First-principles data

Within DFT (r2SCAN), the point defect Ga<sub>Ge</sub> in V<sub>5</sub>B<sub>2</sub>Ge (Fmmm) (1 of 4 replaced) is found to have a density of states N(E) averaged over approximately E<sub>F</sub> ± 0.4 eV of 0.472 states/eV per atom.
The point defect B<sub>Te</sub> in NiAs-type ScTe (P6<sub>3</sub>/mmc) (with 25% boron) was studied in WC, where its density of states N(E) averaged over approximately E<sub>F</sub> ± 0.4 eV equals 0.775 states/eV per atom.
body-centered cubic Au was studied in DFT (PBEsol), where its density of states N(E) averaged over approximately E<sub>F</sub> ± 0.4 eV equals 0.280 states/eV per atom.
Within DFT (r2SCAN), the point defect Si<sub>Sb</sub> in FeY<sub>6</sub>Sb<sub>2</sub> (P-62m) (1 of 6 replaced) is found to have a density of states N(E) averaged over approximately E<sub>F</sub> ± 0.4 eV of 0.732 states/eV per atom, a spin polarization near E<sub>F</sub> of 2.02 %, a net magnetic moment of the simulation cell (spin only) of 2.454 Bohr magnetons and a maximum spin magnetic moment on a single atom of 2.798 Bohr magnetons.
Within HSEsol, the point defect Ge<sub>Bi</sub> in Bi<sub>3</sub>Ca<sub>5</sub> (P6<sub>3</sub>/mcm) (1 of 12 replaced) is found to have a density of states N(E) averaged over approximately E<sub>F</sub> ± 0.4 eV of 0.213 states/eV per atom.
The point defect Al<sub>Ge</sub> (site 3 of 3) in Cu<sub>3</sub>PtSr<sub>2</sub>Ge<sub>4</sub> (C222) (1 of 12 replaced) was studied in hybrid DFT (HSE06), where its density of states N(E) averaged over approximately E<sub>F</sub> ± 0.4 eV equals 0.327 states/eV per atom.
Within DFT (r2SCAN), Nb8Mo6FeNi (Fmmm) is found to have a density of states N(E) averaged over approximately E<sub>F</sub> ± 0.4 eV of 0.726 states/eV per atom.
Within DFT-LDA, Zn<sub>8</sub>Pd<sub>4</sub>Y (C2/m) is found to have a density of states N(E) averaged over approximately E<sub>F</sub> ± 0.4 eV of 0.444 states/eV per atom.
Within rMS-RPBEl, Ti2AlC MAX phase (P63/mmc) is found to have a density of states N(E) averaged over approximately E<sub>F</sub> ± 0.4 eV of 0.380 states/eV per atom.
Ag substituting for Ni (next to 12 Ni) in CrNi7 (Fm-3m) (1 in 28) was studied in DFT (r2SCAN), where its density of states N(E) averaged over approximately E<sub>F</sub> ± 0.4 eV equals 1.181 states/eV per atom, its spin polarization near E<sub>F</sub> equals -25.86 %, its net magnetic moment of the simulation cell (spin only) equals 27.61 Bohr magnetons and its maximum spin magnetic moment on a single atom equals 2.792 Bohr magnetons.
Within hybrid DFT (HSE06), the point defect Ag<sub>Sc</sub> in Sc<sub>2</sub>C (P-3m1) (with 12.5% silver) is found to have a density of states N(E) averaged over approximately E<sub>F</sub> ± 0.4 eV of 0.245 states/eV per atom.
Within DFT (r2SCAN), the neutral point defect H<sub>i</sub> in Au<sub>3</sub>Pd<sub>4</sub>Ti (I4/mmm) (supercell size: 32 atoms) is found to have a density of states N(E) averaged over approximately E<sub>F</sub> ± 0.4 eV of 0.465 states/eV per atom.
Within DFT (PBEsol), the point defect Fe<sub>Ti</sub> (site 2 of 2) in D024 Pd<sub>3</sub>Ti (1 of 12 replaced) is found to have a density of states N(E) averaged over approximately E<sub>F</sub> ± 0.4 eV of 0.392 states/eV per atom, a spin polarization near E<sub>F</sub> of -22.50 %, a net magnetic moment of the simulation cell (spin only) of 4.603 Bohr magnetons and a maximum spin magnetic moment on a single atom of 3.425 Bohr magnetons.
Within DFT (PBEsol), W<sub>4</sub>VSi<sub>10</sub> (Fmmm) is found to have a density of states N(E) averaged over approximately E<sub>F</sub> ± 0.4 eV of 0.229 states/eV per atom, a polycrystalline shear modulus in the Voigt-Reuss-Hill approximation of 175.1 GPa, an E<sub>Hill</sub> of 416.3 GPa, a ν<sub>VRH</sub> of 0.189, a polycrystalline P-wave velocity of 7.143 km s⁻¹ and a S-wave velocity of the polycrystalline material of 4.424 km s⁻¹.
Within SOGGA, Zn substituting for Pd in NpPd3 (Pm-3m) (1 in 24) is found to have a density of states N(E) averaged over approximately E<sub>F</sub> ± 0.4 eV of 1.778 states/eV per atom, a net magnetic moment of the simulation cell (spin only) of 0.000 Bohr magnetons and a maximum spin magnetic moment on a single atom of 3.456 Bohr magnetons.
Within GFN1-xTB (tight binding), the neutral point defect Si<sub>C</sub> (site 6 of 7) in Si<sub>5</sub>C<sub>7</sub> (Pmm2) (supercell size: 48 atoms) is found to have a density of states N(E) averaged over approximately E<sub>F</sub> ± 0.4 eV of 0.112 states/eV per atom.
Within WC, Al<sub>5</sub>Mo (P6<sub>3</sub>22) is found to have a density of states N(E) averaged over approximately E<sub>F</sub> ± 0.4 eV of 0.192 states/eV per atom.
Within HISS, the point defect As<sub>N</sub> (site 3 of 5) in Zr<sub>3</sub>Hf<sub>3</sub>CN<sub>5</sub> (Pmm2) (1 of 10 replaced) is found to have a density of states N(E) averaged over approximately E<sub>F</sub> ± 0.4 eV of 0.223 states/eV per atom.
The point defect Li<sub>Ti</sub> in alpha-AuTi (1 of 16 replaced) was studied in DFT (PBEsol), where its density of states N(E) averaged over approximately E<sub>F</sub> ± 0.4 eV equals 0.706 states/eV per atom.
TaHfN<sub>2</sub> (P-3m1) was studied in r2SCAN+SOC, where its density of states N(E) averaged over approximately E<sub>F</sub> ± 0.4 eV equals 0.413 states/eV per atom.
Within DFT (r2SCAN), a neutral Ti vacancy in TiMo3 (Cmmm) (36-atom cell) is found to have a density of states N(E) averaged over approximately E<sub>F</sub> ± 0.4 eV of 0.788 states/eV per atom.
Within DFT (r2SCAN), RhIr<sub>2</sub>S<sub>8</sub> (P-1) is found to have a density of states N(E) averaged over approximately E<sub>F</sub> ± 0.4 eV of 0.319 states/eV per atom and an energy relative to the composition-weighted average of Ir<sub>3</sub>S<sub>8</sub> and Rh<sub>3</sub>S<sub>8</sub> in their R-3 forms of 3.254 meV atom⁻¹.
The neutral point defect V<sub>Ru</sub> in Zn<sub>2</sub>Ru<sub>2</sub>LaC (P4/mmm) (supercell size: 24 atoms) was studied in DFT (r2SCAN), where its density of states N(E) averaged over approximately E<sub>F</sub> ± 0.4 eV equals 0.462 states/eV per atom.
The point defect Ga<sub>In</sub> in In<sub>2</sub>LaMg<sub>6</sub> (P4/mmm) (1 of 8 replaced) was studied in hybrid DFT (HSE06), where its density of states N(E) averaged over approximately E<sub>F</sub> ± 0.4 eV equals 0.319 states/eV per atom.